Sr2La3PaN6 [C2/m] was studied in r2SCAN meta-GGA, where its distance to the next valence band equals 0.13 eV.
Within r2SCAN meta-GGA, hexagonal GaLuO₃ [P6₃cm, #185] is found to have a distance to the next valence band of 0.00 eV.
orthorhombic B₄LaW [Pbam, #55] was studied in r2SCAN meta-GGA, where its distance to the next valence band equals 0.00 eV.
monoclinic Rb₂SSe₂Tl₂ [C2/m, #12] was studied in r2SCAN+rVV10, where its distance to the next valence band equals 1.08 eV.
Within r2SCAN meta-GGA, cubic N₄Pa₂Ra [Fd3̄m, #227] is found to have a distance to the next valence band of 0.00 eV.
C11H10Cl2N4OZn [Fdd2] was studied in r2SCAN+rVV10, where its distance to the next valence band equals 0.00 eV.
Within r2SCAN meta-GGA, hexagonal CrN₂ [P6₃/mmc, #194] is found to have a distance to the next valence band of 0.00 eV.
RbK3Mg2Sn2 [Pm] was studied in r2SCAN meta-GGA, where its distance to the next valence band equals 0.26 eV.
C15H16N4O2 [Cc] was studied in r2SCAN+rVV10, where its distance to the next valence band equals 0.00 eV.
monoclinic F₆FrRb₅ [C2/m, #12] was studied in r2SCAN meta-GGA, where its distance to the next valence band equals 0.00 eV.
Within r2SCAN meta-GGA, Ag3AsO4 [C2/c] is found to have a distance to the next valence band of 0.28 eV.
Within r2SCAN meta-GGA, orthorhombic F₅In₃O₂ [Pnma, #62] is found to have a distance to the next valence band of 0.00 eV.
orthorhombic CaO₂Zn [Pnma, #62] was studied in r2SCAN meta-GGA, where its distance to the next valence band equals 0.00 eV.
K3NdAc2Se6 [C2/m] was studied in r2SCAN+rVV10, where its distance to the next valence band equals 0.00 eV.
Within r2SCAN meta-GGA, trigonal GaMo₂O₈Tl [P3̄m1, #164] is found to have a distance to the next valence band of 0.00 eV.
Within r2SCAN+rVV10, triclinic (H₃O)C₂O₂Cl₃·5H₂O [P1̄, #2] is found to have a distance to the next valence band of 0.00 eV.
LuSb2O4I [P4/mmm] was studied in r2SCAN meta-GGA, where its distance to the next valence band equals 0.31 eV.
Within r2SCAN+rVV10, triclinic Cl₅Hg₇InS₆ [P1̄, #2] is found to have a distance to the next valence band of 0.06 eV.
Within r2SCAN meta-GGA, triclinic O₅Se₂Tl₂ [P1, #1] is found to have a distance to the next valence band of 0.05 eV.
Within r2SCAN meta-GGA, monoclinic CaP₂ [P2₁/c, #14] is found to have a distance to the next valence band of 0.22 eV.
Within r2SCAN meta-GGA, LiBePO4 [R3] is found to have a distance to the next valence band of 0.01 eV.
monoclinic C₈H₇FO₃ [C2, #5] was studied in r2SCAN+rVV10, where its distance to the next valence band equals 0.01 eV.
Li2CdSiS4 [Pmn21] was studied in r2SCAN meta-GGA, where its distance to the next valence band equals 0.13 eV.
Within r2SCAN+rVV10, monoclinic Rb₂Se₄SrZn₂ [C2/m, #12] is found to have a distance to the next valence band of 0.11 eV.